crystal & case & functional & average DOS within approximately ±0.2 eV of the Fermi level [states/eV per atom] \\
\hline
PdSi (palladium monosilicide) & film with its surfaces parallel to the (001) planes, about 12 Å thick, with Al for the outermost Si & r2SCAN & 0.254 \\